First-principles data

At the r2SCAN level, Mn2Pt9Zn (P4/mmm) shows a nearest-neighbour Mn–Pt distance of 2.75 Å, a distance between nearest platinum atoms of 2.75 Å and a nearest-neighbour Pt–Zn distance of 2.75 Å.

At the r2SCAN+rVV10 level, C7H7BN2O (P21/c) shows a nearest-neighbour H–O distance of 0.99 Å, a nearest-neighbour H–N distance of 1.02 Å, a nearest-neighbour C–H distance of 1.08 Å, a nearest-neighbour C–N distance of 1.30 Å, a nearest-neighbour B–O distance of 1.37 Å and a distance between nearest carbon atoms of 1.38 Å.